{"formula": "orthorhombic Sc2HfRh3Ge3", "sg": "No. 38", "xc": "r²SCAN", "ρλ figure of merit along the worst transport axis [×10⁻¹⁶ Ω m²]": 52.8}
{"formula": "monoclinic La2PtCuAu", "sg": "No. 11", "xc": "r²SCAN", "ρλ figure of merit along the worst transport axis [×10⁻¹⁶ Ω m²]": 30.8}
{"formula": "NiIrSb", "sg": "P4/nmm", "xc": "r²SCAN", "ρλ figure of merit along the worst transport axis [×10⁻¹⁶ Ω m²]": 42.7}
{"formula": "tetragonal Ca2RuCu3Ga4", "sg": "No. 115", "xc": "r²SCAN", "ρλ figure of merit along the worst transport axis [×10⁻¹⁶ Ω m²]": 28.9}